Computed values

[HISS + one-dimensional multiphonon theory with HSE06 coupling] monoclinic ZrO2 (P21/c), Cl on O's site, on the O site with 3 Zr neighbours at a mean 2.09 Å, net spin 0 μB at charge +1 and 1 μB at charge 0 (remark: from an extrapolated curve; near or past the s-wave limit, so it only shows fast capture; such values missed their lab check badly, and real capture can be far faster): direct multiphonon capture cross-section at 300 K (electron capture at charge +1) = 7.7e-13 cm²
[DFT (r2SCAN)] B diffusing along the (11-24)[1-100] STGB of hcp Ru (remark: this method missed its lab check): energy of the substitutional B above the most stable state of B there = 1.49 eV, energy of the interstitial B above the most stable state of B there = 0.00 eV
[DFT (r2SCAN)] amorphous Ga-Zn oxide (Ga:Zn = 1:2), Zn atom (bonded to 4 O; 3.82 Å from the defect) at an O vacancy (charge 0; the missing O was bonded to 2 Ga and 2 Zn; nearest metals Ga at 1.5 Å, Zn at 1.5 Å, Ga at 1.9 Å, Zn at 2.9 Å and Ga at 3.5 Å) (remark: such values missed their lab check; a learned potential made the glass): quadrupole coupling C_Q of ⁶⁷Zn = 14.6 MHz, field-gradient asymmetry η = 0.50
[r2SCAN ΔSCF on r2SCAN+rVV10 geometries] (101) surface of α-cristobalite SiO2 with a single-silanol density of 4.9 nm⁻², Hf atom (in C7H17HfN2O2; bonded to 2 N and 2 O, and to 2 O of the surface) of the adsorbed product of the step O-Hf(NEtMe)3* + HCOOH → O-Hf(NEtMe)2(O2CH)* + HNEtMe (earlier: Hf(NEtMe)4 binds at O-H and loses NEtMe as HNEtMe), adsorbed at an areal density of 0.61/nm² (remark: its lab check passed, but had no case like this; its calibration, in a metal, may not carry over; the product may have lower forms; less sure for a transition metal in a compound): core-level Hf 4f7/2 binding energy (from the vacuum level of the adsorbate-free surface, calibrated to one measured line) = 21.86 eV
[r2SCAN on HSE06 geometries] 4H-silicon carbide, Ru_i, 4H polytype, charge -1, spin 1/2, about C1 symmetry, nucleus: C with 4 Si at 1.80 to 2.02 Å and 1 Ru at 2.17 Å, 2.17 Å from the atom with the most spin (remark: in a test radical the isotropic part was over 25% off the all-electron value): isotropic ¹³C hyperfine coupling a = 5.35 MHz, axial ¹³C hyperfine coupling b (A∥ = a + 2b) = 4.26 MHz
[DFT (r2SCAN)] S on Si's site with added H near the interface of pseudomorphic Si0.75Ge0.25 on Si(001), 3.3 Å from interface 1 on the Si0.75Ge0.25 side (remark: one site in one model; the same calculation in HSE06 missed its lab check): transition level above valence band of Si0.75Ge0.25 (+1/0) = 0.53 eV
[LAK on r2SCAN geometries] non-crystalline In-Ga oxide of metal composition In:Ga = 2:1, Ga atom (bonded to 4 O at 1.80 to 1.97 Å), pristine structure from quench run 5 (remark: such values missed their lab check; a learned potential made the glass): quadrupole coupling C_Q of ⁷¹Ga = 30.9 MHz
[transition-state theory on r2SCAN+rVV10] hydrogen-terminated germanium (111) with one Ge-H bond per top-layer atom, etch step (*Ge)SiH(OH)2 + HF(g) → *GeH + SiHF(OH)2(g) (HF breaking the last Si-Ge back bond), in-plane cell area of 1.25 nm² (remark: this method missed its lab check on barriers): log10 of the rate of crossing the barrier in s⁻¹ (from the gas at 1 Torr, per free site, 25 °C) = -12.5, log10 of the rate of crossing the barrier in s⁻¹ (from the gas at 1 Torr, per free site, 250 °C) = -6.0, log10 of the rate of crossing the barrier in s⁻¹ (from the gas at 1 Torr, per free site, 600 °C) = -2.5, log10 of the rate constant of crossing the barrier in s⁻¹ (from the adsorbed state, 25 °C) = -9.8, log10 of the rate constant of crossing the barrier in s⁻¹ (from the adsorbed state, 250 °C) = -0.2, log10 of the rate constant of crossing the barrier in s⁻¹ (from the adsorbed state, 600 °C) = 5.0
[r2SCAN-D4/SMD//B3LYP-D4] cleavage of the Si–Ge bond by aqueous HF2⁻ in the SiH2(GeH3)-GeH3 cluster model of SiGe, 4 added explicit waters, c(etchant) = 1 mol/L, along the associative path (remark: this method missed its lab check; no saddle was found, so a constrained structure stands in for it; in ωB97M-V/SMD it lies below a neighboring minimum, so is no barrier from that side): Gibbs energy of the second transition state relative to the separated reactants (Si-Ge breaks, 25 °C) = 77.5 kJ/mol
[r2SCAN+rVV10] clean Al(111), band of the antisymmetric Mo-O stretch of O bonded to Al and Mo (mixed with the Al-O stretch of O bonded to Al and Mo; one mode per cell) at the reacting site after the step MoO2Cl2 → MoO2Cl* + Cl*, simulation cell of 1.1 nm² (remark: not checked against measurements; this method's intensities are noisy here, and weak ones by twofold or more; the product may have lower forms): infrared intensity (per cell, field normal to the surface) = 2.0 km/mol
[r2SCAN on HSE06 geometries] ordered Hf0.5Zr0.5O2 (Pc, monoclinic), Sr_Hf–N_O, polar orthorhombic phase, Hf and Zr in alternate (001) planes, charge 0, spin 1/2, on the O site with 2 Hf and 1 Zr at a mean 2.11 Å, about C1 symmetry, nucleus: Zr with 6 O at 1.99 to 2.26 Å and 1 N at 2.19 Å, 2.19 Å from the atom with the most spin (remark: the isotropic part lacks core polarization; in a test radical the isotropic part was over 25% off the all-electron value): axial ⁹¹Zr hyperfine coupling b (A∥ = a + 2b) = 0.56 MHz
[r2SCAN + transition-state theory] H interstitial in low-density amorphous InGaZnO4 (5.53 g/cm³), 168-atom model no. 6 (remark: a learned potential made the glass; the activation energy is too high, to judge by measurements): log10 of the diffusivity's Arrhenius prefactor in cm²/s (charge +1, 100 to 400 °C) = -2.7
[rev-vdW-DF2] CH2 on Al/Rh-terminated RhAl(110) in the presence of preadsorbed CH3 (7.9 × 10¹⁴ cm⁻²), A = 1.01 nm² (remark: this method missed its lab check on clean surfaces): formation energy (against CH4(g) and H2(g)) = 1.96 eV, change in adsorption energy from the clean surface (positive if weaker) = 0.68 eV
[DFT (r2SCAN)] β-Si3N4 (P63/m), Mg on Si's site next to Ti on Si's site, charge -1, C1 symmetry, local vibrational mode: the highest of 4, mostly of atoms other than the defect's Mg: harmonic wavenumber = 1204 cm-1, harmonic wavenumber (¹⁵N in place of ¹⁴N at an N 1.93 Å from the defect's Mg) = 1174 cm-1
[r2SCAN+rVV10] monoclinic As2Se3 (P21/c), Pd on As's site, on the 4e site with 3 Se neighbours at a mean 2.42 Å (remark: this charge state isn't settled): Bader charge of the Pd atom (defect charge -1) = 0.22 e
[DFT-PBEsol] a 6-atom Bi cluster on Pt(111), lowest form found, unreacted with the surface (remark: the same calculation in r2SCAN+rVV10 missed its lab check; a larger cell may hold a lower, longer shape): binding energy per atom against isolated adatoms (positive if bound) = -0.53 eV, energy to detach one atom as an isolated adatom = -1.05 eV, binding energy per atom against free atoms (positive if bound) = 4.26 eV, energy to split into adsorbed clusters of 4 and 2 atoms = -1.44 eV, energy to split into adsorbed clusters of 3 and 3 atoms = -1.28 eV